C15 CaPt₂; GGA-PBEsol; electrical resistivity at 300 K 26.4 μΩ cm